First-principles data

the reaction TaCp(CO)3* → Ta(CO)3* + (Cp)* on N-terminated ε-TaN(10-11); RPBE//rev-vdW-DF2 (remark: this method puts whole depositions too far uphill); reaction energy (each species adsorbed separately) -0.13 eV
amorphous In$_{2}$O$_{3}$, O atom (bonded to 4 In at 2.11 to 2.34 Å), sample 6, generated by quenching, no defect introduced; r²SCAN with semicore states (remark: such values missed their lab check; a learned potential made the glass); quadrupole coupling C_Q of ¹⁷O 4.42 MHz
interstitial H atom near the interface of a HfO$_{2}$ layer on Si(001), 0.7 Å into the amorphous HfO2 from interface 1, the upper (001) face of Si against HfO2, bonded to 1 O at charge +1, bonded to 1 Hf + 1 Si at charge -1, Fermi level at the VBM of Si, against H2 molecules; HSE (remark: one site in one model; not checked against measurements); formation energy (charge -1) 1.73 eV
an O vacancy with 2 Al in place of 2 Hf beside it near the interface of amorphous HfO2 on amorphous InGaZnO4, 0.0 Å into the amorphous HfO2 from interface 1; HISS (remark: one site in one model; a metastable level in HSE06; the defect moves or rebonds away from this site; involves a charge at which the stack's own anions bond to each other; an unsure charge correction; the same calculation in HSE06 missed its lab check); transition level above valence band of amorphous InGaZnO4 (+2/+1) 2.09 eV
prereaction complex for gas-phase formation of Ta(CH$_{3}$)$_{2}$Cl$_{3}$ and CH$_{4}$ from Ta(CH$_{3}$)$_{3}$Cl$_{2}$ and HCl by protonolysis, spin singlet; ωB97M-V//ωB97X-D3(BJ) (remark: not checked against measurements); enthalpy at 298 K relative to the separated reactants -11.3 kJ/mol
Ir(100) slab, initially bare, with F surface coverage of 20.4 atoms per square nanometre, removal of one surface atom as IrF4(g), periodic surface cell, 1.18 nm² in area; r²SCAN+rVV10 (remark: not checked against measurements; a rebuilt layer, which a real surface needn't reach; an upper bound); removal energy (at the easiest site found, with any ligands taken from the surface) 1.19 eV
amorphous GaZnO_x (Ga/Zn = 1/2), O atom (neighbours Zn at 1.92 Å (which has 4 O), Zn at 1.93 Å (4 O), Zn at 2.02 Å (3 O), Zn at 2.06 Å (5 O); 3.53 Å from the defect) at an O vacancy (charge 0; the missing O was bonded to 1 Ga and 3 Zn; nearest metals Zn at 1.7 Å, Zn at 1.8 Å, Zn at 1.9 Å, Ga at 3.0 Å and Zn at 3.2 Å); LAK ΔSCF on r²SCAN geometries (remark: not checked against measurements; a learned potential made the glass; includes a lasting rearrangement of the glass); core-level O 1s binding-energy shift (relative to its element's mean in the defect-free film) -0.81 eV
Si3N4 on Si(111), N atom (bonded to 1 H at 1.02 Å and 2 Si at 1.71 to 1.76 Å; 2.9 Å from the defect's centre; 5.6 Å into the amorphous Si3N4 from the other interface) at an N vacancy (charge +1; 3.6 Å into the amorphous Si3N4 from the interface) in a stack; r²SCAN ΔSCF on HSE06 geometries (remark: atoms' shifts narrowly missed their lab check; one small model of the interface; atoms move off their sites); core-level N 1s binding-energy shift (relative to the mean line inside the amorphous Si3N4 without the defect) 1.71 eV
MoCl$_{4}$(ads) on NH-precovered Mo(321) with a NH areal density of 12.6 × 10^14 cm⁻², slab area 1.11 × 10⁻¹⁴ cm² per cell; optB88-vdW//rev-vdW-DF2 (remark: the same calculation in rev-vdW-DF2 missed its lab check on clean surfaces; it may split as it lands; an adsorbed state may be short-lived); change in adsorption energy from the clean surface (positive if weaker) 1.17 eV
HfN in Fm-3m, I trapped at a vacancy of Hf, I next to 6 N and 12 Hf; r²SCAN; vibrational energy ħω of I in the fixed host (lowest of three modes) 18 meV; vibrational energy ħω of I in the fixed host (middle of three modes) 18 meV; vibrational energy ħω of I in the fixed host (highest of three modes) 18 meV
fluorinated monoclinic HfO$_{2}$(001) with 7.6 × 10¹⁴ bridging F atoms/cm², N atom (bonded to 3 H, and to Hf of the surface; donating an H bond to O) of intact adsorbed NH3, adsorbate coverage of 0.95 per nm²; PBEsol ΔSCF on r²SCAN+rVV10 geometries (remark: its lab check passed, but had no case like this; one of several forms of this termination; the surface is metastable, as it has a lower form); core-level N 1s binding energy (from the vacuum level of the adsorbate-free surface, calibrated to one measured line) 406.18 eV
HfZrO4 in Pc, F on O's site next to La on Zr's site, polar orthorhombic phase, Hf and Zr in alternate (001) planes, charge -1, spin 1/2, on the O site with 1 Hf and 2 Zr at a mean 2.11 Å, about C1 symmetry, nucleus: Zr with 7 O at 2.07 to 2.22 Å, 3.3 Å from the atom with the most spin; r²SCAN on HSE06 geometries (remark: hardly checked against measurements for such a metal; this charge is never the stable one; much of the isotropic part may be the PAW potential's error; the isotropic part is numerically unsure by about 3 MHz; the orbital term is left out, and may be large; the isotropic part lacks core polarization; in a test radical the isotropic part was over 25% off the all-electron value); isotropic ⁹¹Zr hyperfine coupling a 21.3 MHz
SiH$_{3}$Cl(ads) → SiH$_{2}$Cl(ads) + H(ads) on Mo$_{3}$Si(110) (Si termination, O precoverage 17.0 nm⁻²), slab area 1.35 × 10⁻¹⁴ cm² per cell; rev-vdW-DF2 (remark: this method missed its lab check on clean surfaces' barriers; the surface itself rearranges; the layer rearranges into a lower form than its reference; it may split as it lands; the layer has a lower arrangement that the search missed; counts from the reactant's rearranged layer; the top may be too high, as its layer is in a higher form than the reactant's; the search may have missed a lower arrangement of the layer; may include a further rebuilding of the surface; only an estimate, as no saddle converged); activation barrier from the adsorbed reactant 4.28 eV
amorphous In-Ga oxide (In:Ga = 1:2), O atom (bonded to 2 In and 2 Ga; 3.41 Å from the defect) at an O vacancy (charge +2; the missing O was bonded to 1 In and 2 Ga; nearest metals Ga at 2.1 Å, Ga at 2.4 Å, Ga at 2.8 Å, In at 3.2 Å and Ga at 3.4 Å); r²SCAN (remark: such values missed their lab check; a learned potential made the glass; includes a lasting rearrangement of the glass); quadrupole coupling C_Q of ¹⁷O -3.29 MHz; field-gradient asymmetry η 0.58
Si$_{3}$N$_{4}$ (amorphous, surface NH$_{2}$: 4.3 nm⁻², surface NH: 4.3 nm⁻²), etch step (*N)2(*NH)Si(OH) + H2O(g) → (*N)2Si(OH)2···*NH2 (H2O adding across the Si-N back bond (to *NH)), initial Si coordination: O 1.64, N 1.71, N 1.79, N 1.86 Å, cell area 1.16 nm²; r²SCAN+rVV10 (remark: one patch of a glass that a learned potential made; one site of one small amorphous model; the surface is metastable, as it has a lower form); highest occupied level of the slab (before the step, relative to vacuum) -4.71 eV; lowest unoccupied level of the slab (before the step, relative to vacuum) -0.88 eV
amorphous InZnO_x (In/Zn = 2/1), O atom (bonded to 4 In; 2.99 Å from the defect) at an O vacancy (charge +2; the missing O was bonded to 4 In and 1 Zn; nearest metals Zn at 2.3 Å, In at 2.4 Å, In at 2.4 Å, In at 2.5 Å and In at 2.8 Å); r²SCAN (remark: such values missed their lab check; a learned potential made the glass; includes a lasting rearrangement of the glass); quadrupole coupling C_Q of ¹⁷O 3.52 MHz; field-gradient asymmetry η 0.72
bare RuO2(110), ordered monolayer of the thiol C6H6S (R-SH → RS* + H*, R = phenyl, H* on a surface anion), 5.1 molecules per nm², 2 per cell; optB88-vdW on rev-vdW-DF2 geometries (remark: not checked against measurements; r2SCAN+rVV10's magnetism here may be an artefact; noisy by about 0.05 eV); work function of the uncoated surface 5.75 eV
(10$\bar{1}$0)-oriented GaN whose outermost Ga atoms each carry one NH$_{2}$ and whose outermost N atoms each carry one H, O atom (bonded to Mo; accepting an H bond from N; one of 2 alike) of intact adsorbed MoO2Cl2, adsorbate coverage of 1.01 per nm²; HSE06 ΔSCF on r²SCAN+rVV10 geometries (remark: its lab check passed, but had no case like this; less sure, as electrons probably drifted into a level that the hole pulls down); core-level O 1s binding energy (from the vacuum level of the adsorbate-free surface, calibrated to one measured line) 534.81 eV
amorphous Ga$_{2}$O$_{3}$, Ga atom (bonded to 4 O; 2.79 Å from the defect) at an O vacancy with one H 2.6 Å away (charge -1; as H on metal; the missing O was bonded to 4 Ga; the metals nearest to the vacant site are Ga at 1.5 Å, Ga at 1.8 Å, Ga at 2.3 Å, Ga at 2.3 Å and Ga at 3.3 Å); LAK on r²SCAN geometries (remark: such values missed their lab check; a learned potential made the glass; metals trap two of the electrons); quadrupole coupling C_Q of ⁷¹Ga -24.1 MHz
tantalum phosphide in No. 109, unsupported 0.57-nm-thick nanosheet with (001) faces, made, non-symmetric slab, 4 layers of atoms, tantalum-terminated upper face decorated with ordered hydrogen adatoms at an areal density of 9 nm⁻²; RPBE on rescaled r²SCAN geometries (remark: the relaxation wasn't fully converged; functionals differ widely on its moments; another spin state competes); largest atomic magnetic moment 0.00 μB
hydroxyl-covered hexagonal La$_{2}$O$_{3}$(0001) bearing 10.0 OH groups per square nanometer, C atom (in C9H24N3Zr; bonded to 3 H and N; one of 3 alike) of the adsorbed product of the step O-H* + Zr(NEtMe)4 → O-Zr(NEtMe)3* + HNEtMe, adsorbate coverage of 0.83 per nm²; HSE06 ΔSCF on r²SCAN+rVV10 geometries (remark: not checked against measurements; one of several forms of this termination; the surface is metastable, as it has a lower form; the product may have lower forms; a little less sure, as it converged slowly); core-level C 1s binding-energy shift (relative to C bonded to 3 H and N in gaseous Zr(NEtMe)4, a mean over 4 such atoms) -1.45 eV
amorphous In-Ga-Zn-O (In:Ga:Zn = 3:2:1), O atom (bonded to 4 In; 3.73 Å from the defect) at an O vacancy holding two H (charge 0; as two H on metals; the missing O was bonded to 1 In and 2 Ga; nearest metals Ga at 2.1 Å, In at 2.1 Å, Ga at 2.4 Å, Ga at 3.2 Å and In at 3.7 Å); r²SCAN (remark: such values missed their lab check; a learned potential made the glass; the sign means little, as η is near 1); quadrupole coupling C_Q of ¹⁷O 2.73 MHz; field-gradient asymmetry η 0.95
regular carbon-carbon bond close to the polar-face 4H-SiC/SiO$_{2}$ interface in model 4, 1.1 Å into the 4H-SiC from interface 1, the Si face, (0001), of 4H-SiC against SiO2, at a site bonded to 1 C + 3 Si; HSE (remark: one site in one model; the defect moves or rebonds away from this site); shortest distance across the site, C-C (charge state +1) 1.58 Å
4H-silicon carbide, Sc$_\text{Si}$–C$_\text{i}$, lowest-energy configuration for each charge state; HSE (remark: not checked against measurements); transition level above valence band (0/-1) 2.04 eV; pressure coefficient of the transition level's height above the valence band (0/-1) 1 meV/GPa; pressure coefficient of the transition level's depth below the conduction band (0/-1) 2 meV/GPa